Computed values

| crystal | system | theory | remark | C-H bond distance [Å] | r(C-C) [Å] | height above the topmost non-hydrogen atom of the adsorbate-free surface [Å] |
|---|---|---|---|---|---|---|
| OH-terminated amorphous HfO2 (6.7 OH nm⁻²) | C atom (in C6H16HfN2; bonded to 3 H and C; one of 2 alike) of the adsorbed product of the step O-H* + O-Hf(NEtMe)3* → (O)2Hf(NEtMe)2* + HNEtMe (earlier: Hf(NEtMe)4 binds at O-H and loses NEtMe as HNEtMe), coverage 0.84 × 10¹⁴ cm⁻² | r2SCAN+rVV10 | one small patch, and a learned potential made the glass; the product may have lower forms | 1.09 | 1.53 | 3.4 |